Computed values

Within GGA-PBE, a (001) surface slab of TiC (around 9 Å in thickness) is found to have a lattice parameter along the a axis of 3.063 Å, a mean NN distance of 2.123 Å and a separation of the outermost nuclei along the surface normal of 6.571 Å.
Within GGA-PBEsol, a (11-20)-oriented surface of GeSiCSn (P3m1, #156) (7.4-Å-thick slab) is found to have a valence band maximum below the vacuum level of 4.61 eV.
NiAl2 (I4/mmm, #139) was studied in GGA-PBE, where its mean density of states in a window of roughly ±0.4 eV centred on E_F equals 0.277 states/eV per atom.
Within r²SCAN, a neutral As-on-Al antisite in GaAlPAs (R3m) (28-atom cell, from the pure elements) is found to have a formation enthalpy of 3.03 eV.
Within PET-OMat-S (machine-learned potential), PbSnSSe (R3m, #160) is found to have a bulk elastic modulus of 38 GPa.
RuRh (P4/mmm, #123) was studied in GGA-PBE (remark: doubtful), where its ΔH_mix from the Fm-3m end members Ru and Rh equals -7.675 meV per atom.
As substituting for Ge in Ca2Ge (Pnma) (25% As) was studied in GGA-PBEsol, where its calculated largest gap near E_F equals 0.478 eV and its calculated energy separation between the highest filled and lowest empty states equals 0.000 eV.
A cadmium dopant on an indium site (Cd(In)) (next to 3 As and 1 Sb) in InAlSbAs (P3m1, #156) (sublattice concentration 1/9) was studied in r2SCAN+rVV10 (remark: doubtful: it includes the strain energy of another functional's geometry), where its substitution energy equals 0.24 eV.
Within PET-MAD-S 1.6 (machine-learned potential), ordered PdSe0.5S1.5 (Pc, #7) is found to have a formation energy from the elements of -0.36 eV atom⁻¹.
Within r²SCAN, a (010)-oriented surface of FeCo2Pt (C2/m, #12) (7.7-Å-thick slab) is found to have a workfunction of 4.40 eV.
KNaBaSnO4 (P-1) was studied in PBE+D3(BJ) (remark: doubtful: it includes the strain energy of another functional's geometry), where its formation energy from the elements equals -1.87 eV atom⁻¹.
ordered AlAs0.75P0.25 (P-43m, #215) was studied in GGA-PBEsol (remark: doubtful), where its orientationally averaged electronic relative permittivity ε_r,∞ equals 9.215 and its orientationally averaged refractive index in the long-wavelength limit equals 3.036.
A (110)-oriented surface of YHg (Pm-3m, #221) (7.8-Å-thick slab) was studied in r²SCAN, where its workfunction equals 3.74 eV.
Within PBE0@PBE, the (11-20) surface of GaAlN2 (P3m1) (7.9 Å film) is found to have a calculated energy gap of 3.99 eV.
Within r²SCAN, an indium dopant on a silicon site (In(Si)) (site 3 of 4) in HfZrTi2Si4 (Pm, #6) (In doping level: 25%) is found to have a mean density of states in a window of roughly ±0.4 eV centred on E_F of 0.468 states/eV per atom.
Within GGA-PBE, Si4Ge3C (P-43m) is found to have a mean density of states in a window of roughly ±0.4 eV centred on E_F of 0.094 states/eV per atom, a Voigt–Reuss–Hill shear modulus of 65.35 GPa, a Young's modulus (Voigt–Reuss–Hill average) of 158.4 GPa, an E_mix (ref. SiGe and SiC, both F-43m) of 268.3 meV per atom, a VRH Poisson's ratio of 0.212 and an empirically estimated Vickers hardness of 9.868 GPa.